Computed values

Crystal & Symmetry & System & Theory & Total spin population on the Ir atoms [electrons] & Total spin population on the O atoms [electrons] & Total spin population on the Ti atoms [electrons] \\
\hline
rutile TiO2 & P42/mnm & Ir on Ti's site, charge +1, spin 1, about D2h symmetry & DD-PBE0 on HSE06 geometries & 1.10 & 0.87 & 0.02 \\